Ba$_2$CaAlSn$_2$ [Ibam] by r2SCAN => mean Bader charge (Ba) 1.13 e, mean Bader charge (Ca) 1.25 e, mean Bader charge (Al) 0.32 e, mean Bader charge (Sn) -1.92 e
La2Ni2Sb [P4/mbm] by r2SCAN => quadrupole coupling size (Ni) 29.2 MHz, highest NQR line (Ni) 14.6 MHz, field gradient Vzz (Sb) -19.6 ×10²¹ V/m², field gradient's asymmetry (Sb) 0.00, quadrupole coupling size (Sb) 257 MHz, highest NQR line (Sb) 77.1 MHz
C10H7NO2 [P-1] by r2SCAN+rVV10 shifted to the HSE06 gap => refractive index at long wavelengths 2.06, electronic permittivity 4.25, refractive index at 589 nm 2.44, birefringence at long wavelengths 1.079, birefringence at 589 nm 1.809, onset of direct absorption at 1 per μm 2.57 eV
Na$_2$CaNiF$_6$ [P2$_1$/c] by r2SCAN+U => energy above hull 42 meV/atom, density 3.39 g/cm³
Zr$_2$Rh$_{12}$Si$_7$ [P-3] by r2SCAN => electrons per atom (filled shells, Zr 4d) 2.8, band centre from the Fermi level (filled shells, Zr 4d) -2.82 eV, electrons per atom (filled shells, Rh 4d) 8.4, band centre from the Fermi level (filled shells, Rh 4d) -3.28 eV, electrons per atom (filled shells, Si 3p) 2.7, band centre from the Fermi level (filled shells, Si 3p) -4.49 eV
C$_{12}$N$_2$Br$_2$F$_8$ [P2$_1$/c] by r2SCAN+rVV10 => hole mass (along b) 39 m_e
Hf2Au6Zn [C2/m] by r2SCAN => nearest neighbours (Au–Zn) 2.80 Å, nearest neighbours (Hf–Au) 2.83 Å
Li₃Cr₂UTe₆ [C2/m, No. 12] by r2SCAN+rVV10 => nearest neighbours (Cr–Te) 2.81 Å, nearest neighbours (Li–Te) 2.81 Å, nearest neighbours (U–Te) 3.06 Å
LaMgIn$_3$ [I-4m2] by r2SCAN => plasma frequency 3.84 eV, rms Fermi velocity 4.91 ×10⁵ m/s, resistivity times mean free path 18.1 ×10⁻¹⁶ Ω m², lowest plasma frequency 3.46 eV, highest plasma frequency 4.50 eV, resistivity times mean free path along best axis 12.5 ×10⁻¹⁶ Ω m²
SrZn$_2$Sb$_2$ [P-3m1] by r2SCAN+rVV10 => interband onset 1.09 eV, sunlight absorbed by an opaque piece 59 %, daylight through a 10 nm film 28 %, width of hyperbolic range 0.00 eV, mean interband ε2 from 800 to 2500 nm 1.3
KTaV2O8 [Pnma] by HSE06 => calculated least direct gap 4.32 eV, calculated band gap with spin-orbit coupling 4.25 eV, calculated least direct gap with spin-orbit coupling 4.31 eV
Zr$_2$Ti$_3$Ir [R-3m] by r2SCAN => mean interband ε2 from 800 to 2500 nm 44